Computed values

* TaWMoN3 (P3m1), neutral W vacancy, 24-atom cell, from the pure elements: PET-OMAD-S (machine-learned potential) defect formation enthalpy ΔH$_{f}$ -0.86 eV
* trigonal Cu$_{2}$ScGaO$_{4}$ (P-3m1), neutral Ga self-interstitial, supercell size: 32 atoms, reference: pure elements: PET-OMat-S (machine-learned potential) defect formation enthalpy ΔH$_{f}$ 2.36 eV
* RbSn2AsBr2 (No. 187), neutral interstitial Rb, 24-atom cell, from the pure elements: PW91 (remark: doubtful: it includes the strain energy of another functional's geometry) defect formation enthalpy ΔH$_{f}$ -0.20 eV
* orthorhombic NbMoPd$_{2}$Si$_{2}$ (Pmn2$_{1}$), neutral Pd-site vacancy (site 1 of 2), supercell size: 24 atoms, reference: pure elements: PBE defect formation enthalpy ΔH$_{f}$ 1.56 eV
* PbGeO4 (Pmn21), neutral Pb vacancy, 24-atom cell, from the pure elements: PBE (remark: doubtful: it includes the strain energy of another functional's geometry) defect formation enthalpy ΔH$_{f}$ 6.14 eV
* orthorhombic hafnium dioxide (HfO$_{2}$) (Pbca), neutral Hf-site vacancy, 24-atom supercell, O-rich conditions: r²SCAN (remark: doubtful: it includes the strain energy of another functional's geometry) defect formation enthalpy ΔH$_{f}$ 6.44 eV
* trigonal Ag$_{3}$In (P-3m1), neutral Ag-on-In antisite, 36-atom supercell, Ag-rich conditions: r²SCAN defect formation enthalpy ΔH$_{f}$ -0.07 eV
* CaZrTa2O8 (C2), neutral O vacancy (site 2 of 4), 24-atom cell, from the pure elements: PBE (remark: doubtful: it includes the strain energy of another functional's geometry) defect formation enthalpy ΔH$_{f}$ 5.60 eV
* Zr3Hf3N8 (Imm2), neutral Hf interstitial, 28-atom cell, from the pure elements: r²SCAN defect formation enthalpy ΔH$_{f}$ 1.31 eV
* monoclinic TiV$_{3}$O$_{8}$ (Cm), neutral vanadium-site vacancy (11-fold site), supercell size: 36 atoms, reference: pure elements: r²SCAN (remark: doubtful: it includes the strain energy of another functional's geometry) defect formation enthalpy ΔH$_{f}$ 6.34 eV
* cubic ordered Al$_{0.25}$Ga$_{0.75}$Sb (P-43m), neutral Cu interstitial, supercell size: 32 atoms, reference: pure elements: PBE (remark: doubtful) defect formation enthalpy ΔH$_{f}$ 1.46 eV
* α-trisilicon tetranitride, neutral O interstitial, 28-atom supercell, N-rich conditions: MACE-MPA-0 (machine-learned potential) defect formation enthalpy ΔH$_{f}$ 1.75 eV